Task: estimate the r2SCAN result for hexagonal YCu2Sn (space group P63/mmc).
Answer: mean interband ε2 from 800 to 2500 nm 22

Q: What does r2SCAN give for tetragonal Cu12GaAl3 (space group P4/mmm)?
A: The mean interband ε2 from 800 to 2500 nm is 5.6.

Task: estimate the r2SCAN result for tetragonal BaMgAl3 (space group I-4m2).
Answer: mean interband ε2 from 800 to 2500 nm 27

Q: What does r2SCAN give for rhombohedral Ti8C4ON3 (space group R-3m)?
A: The mean interband ε2 from 800 to 2500 nm is 16.

Q: What does r2SCAN give for rhombohedral Nb2V3Si (space group R-3m)?
A: The mean interband ε2 from 800 to 2500 nm is 51.

Task: estimate the r2SCAN result for trigonal Co2Pd (space group P-3m1).
Answer: mean interband ε2 from 800 to 2500 nm 55

Q: What does r²SCAN+rVV10 give for ZrPoS (space group P3m1)?
A: The mean interband ε2 from 800 to 2500 nm is 18.

Q: What does r2SCAN give for tetragonal ScZr4P5 (space group I4/mmm)?
A: The mean interband ε2 from 800 to 2500 nm is 13.

Task: estimate the r2SCAN result for orthorhombic RhIrO4 (space group Cmmm).
Answer: mean interband ε2 from 800 to 2500 nm 12

Q: What does r2SCAN give for hexagonal Sc3CuIn3Si2 (space group P-62m)?
A: The mean interband ε2 from 800 to 2500 nm is 29.

Task: estimate the r2SCAN result for orthorhombic La2CoRu2 (space group Immm).
Answer: mean interband ε2 from 800 to 2500 nm 37

Q: What does r2SCAN give for monoclinic YPd8Zn2 (space group C2/m)?
A: The mean interband ε2 from 800 to 2500 nm is 42.